With DFT-r2SCAN, we obtain for CsLuS2 (R-3m) a volume of 28 Å³ per atom.
With DFT-PBE, we obtain for the (11-20) surface of CrMoCN (P3m1) (7.0 Å slab) (remark: doubtful) a surface energy γ of 2.4 J m-2.
Calculations on a two-dimensional structure of Ge2P2Te (P-3m1) (number of layers: 1) with DFT-PBEsol yield a N(E) within ~0.2 eV of E_F of 0.362 states/eV per atom.
With DFT-PBE, we obtain for Ba2BiTaO6 (C2/m) a minimum distance between any two atoms of 2.008 Å.
With DFT (LDA), we obtain for Au substituting for Ni in NiSi2 (Fm-3m) (1 in 8) a N(E) within ~0.4 eV of E_F of 0.316 states/eV per atom.
Calculations on Mg2ZnO3 (C2/m) with DFT-PBE yield a minimum distance between any two atoms of 2.110 Å.
Calculations on the (001) surface of rock-salt PbS (14.9 Å slab) with revTPSS (remark: doubtful: it includes the strain energy of another functional's geometry) yield a surface energy γ of 0.2 J m-2.
Calculations on the (11-20) surface of CsSbF6 (R-3) (4.1 Å film) with HSE06@PBE yield a VBM depth below vacuum of 11.2 eV.
With DFT (LDA), we obtain for a neutral Al-on-In antisite in InAlPSb (R3m) (28-atom cell, from the pure elements) a defect formation energy of -0.6 eV.
Calculations on a substitutional Ti impurity at the Sc site in MgScSe2I (I-4m2) (1 out of 5) with DFT-r2SCAN yield a lattice constant a of 4.308 Å, a unit-cell edge length c of 15.84 Å, an avg. dopant–NN distance (4 neighbors) of 2.487 Å and a ΔV/V (per-atom volumes) of -0.905 %.
Calculations on InGaP2 (Pmc21) with DFT-HSE06 yield a calculated band gap E_g of 1.7 eV. Experimentally, InGaP2 (phase not stated) has a band gap of 1.8 eV.
Calculations on HfZrN2 (Pmma) with DFT-r2SCAN yield a lattice constant a of 5.452 Å, a unit-cell edge length b of 3.160 Å and a unit-cell edge length c of 5.474 Å.
With B3LYP, we obtain for antifluorite Rb2Te a calculated maximum bandgap in the neighbourhood of the Fermi energy of 3.161 eV and a calculated HOMO-LUMO energy gap ΔE_HL of 3.161 eV. In the lab, Rb2Te (phase not stated) shows a band gap of 3.3 eV.
Calculations on the (0001) surface of NbCo3 (P63/mmc) (6.2 Å film) with DFT-PBEsol (remark: doubtful: it includes the strain energy of another functional's geometry) yield a surface energy γ of 3.0 J m-2.
With DFT-PBE, we obtain for the (010) surface of TiGeO4 (Cmmm) (16.3 Å slab) a surface energy γ of 0.8 J m-2.
Calculations on the (010) surface of GaAlAsP (Cm) (17.7 Å slab) with HSE06@PBE yield a VBM depth below vacuum of 5.7 eV.
Calculations on a film, in (010) orientation, of FeSb2 (~10 Å thick) with revPBE yield a N(E) within ~0.2 eV of E_F of 0.760 states/eV per atom, a spin polarization near E_F of -36.31 % and a maximum atom-resolved spin moment of 2.213 μ_B.
With DFT-PBE, we obtain for neutral antisite Hg on the Cd sublattice (next to 4 S) in Cd2HgS2Se (P3m1) (24-atom supercell, referenced to the pure elements) a defect formation energy of 1.0 eV.
With LDA+SOC, we obtain for a substitutional N impurity at the B site in LaB12 (Fm-3m) (N doping level: 8.33%) a N(E) within ~0.4 eV of E_F of 0.110 states/eV per atom.
With DFT-r2SCAN, we obtain for a substitutional In impurity at the Cd site in Cd2HgF6 (P-3m1) (1 out of 8) a lattice constant a of 3.849 Å, a unit-cell edge length c of 9.555 Å, an avg. dopant–NN distance (8 neighbors) of 2.219 Å and a ΔV/V (per-atom volumes) of 0.589 %.
Calculations on the (0001) surface of hexagonal LaCl3 (P63/m) (6.5 Å slab) with r²SCAN+D4 yield a VBM depth below vacuum of 7.1 eV.
With DFT-r2SCAN, we obtain for the (010) surface of SnO2 (Pbca) (4.8 Å slab) a calculated direct gap E_g,dir of 2.945 eV. When bulk SnO2 (P42/mnm) is measured, the band gap is 3.6 eV (bulk).
Calculations on the (11-20) surface of Al2PAs (P3m1) (9.9 Å slab) with PBE+D3 yield a VBM depth below vacuum of 5.5 eV.
Calculations on BaSrZr2O6 (I-42m) with rigid-ion Morse (force field) yield a Voigt–Reuss–Hill shear modulus of 97.78 GPa, an isotropic Young's modulus in the Voigt–Reuss–Hill (VRH) scheme of 243.3 GPa, a C11 of 252.8 GPa, a C12 of 99.74 GPa, a C13 of 87.91 GPa and a C33 of 387.3 GPa.